{"compound": "clean Ir(111)", "system": "ordered monolayer of the carboxylic acid C13H23F3O2 (R-COOH → RCOO* + ½ H2, R = 12,12,12-trifluorododecyl)", "method": "optB88-vdW on rev-vdW-DF2 geometries", "remark": "this kind of calculation missed its lab check", "energetically most favorable coverage on a per-molecule basis (out of 3.14, 3.93 and 4.49) [molecules/nm²]": 4.49}